With DFT (r2SCAN), we obtain for orthorhombic LaInO3 (Pnma) a vibrational free energy at 50 K of 52 meV atom⁻¹, a vibrational free energy at 100 K of 50 meV atom⁻¹, a vibrational free energy at 200 K of 38 meV atom⁻¹, a vibrational free energy at 298 K of 17 meV atom⁻¹, a vibrational free energy at 600 K of -85 meV atom⁻¹ and a vibrational free energy at 1000 K of -278 meV atom⁻¹.